Simulation summary

At the TASK level, the lutetium indium oxide LuInO3 (space group R3c) (at the lattice parameters of LuBiO3) shows a mean electron mass of 0.35 m_e.